Calculated properties

Task: estimate the DFT (r2SCAN) result for tetragonal MgCo2NiC (P4/mmm).
Answer: V_zz(C) 0.05 ×10²¹ V/m² and carbon electric field gradient (EFG) asymmetry parameter 0.00